DFT results

At the DFT-PBEsol level, orthorhombic Ga2Al2In3P7 (No. 44) (remark: doubtful) shows an electron effective mass m* of 0.12 mₑ.